r²SCAN+rVV10 gives acetic acid adsorbed on hydroxylated monoclinic HfO2(001), with 7.6 bridging OH per nm² (coverage 0.95 per nm², intact) (remark: at best metastable, as a reacted form is lower in r2SCAN+rVV10) a shortest bond from adsorbate O to surface Hf of 2.29 Å, a shortest hydrogen bond (O-H···O, from the adsorbate's H to the acceptor) of 1.54 Å, a largest change in O-H bond length on adsorption of 0.060 Å, a largest change in C-O bond length on adsorption of -0.059 Å and a largest change in C-C bond length on adsorption of -0.007 Å.